DFT results

r2SCAN on HSE06 geometries gives a Si vacancy neighboring H in an interstitial position (V(Si)–H(i)) in diamond cubic Si [Fd-3m] (charge -1, spin 1, about C3v symmetry, nucleus: Si with 4 Si at 2.36 to 2.37 Å, 3.98 Å from the atom with the most spin, mean of 6 alike) (remark: the ground state is unsure; the isotropic part lacks core polarization) an isotropic HFCC of ²⁹Si of -13.9 MHz and an anisotropic ²⁹Si hyperfine constant b (A∥ = a + 2b) of -2.00 MHz.